Calculated properties

Within r2SCAN with spin–orbit coupling, CsMnIn2Cl5 [I4/mcm] is found to have a magnetic anisotropy constant K of 0.0014 MJ/m³ and an anisotropy energy E_ani of 0.0023 meV per magnetic atom.